DFT results

Compound, Space group, Functional, Remark, Calculated electronic band gap [eV]
MnCoF6, R-3, BLYP, not the ground state, 0.00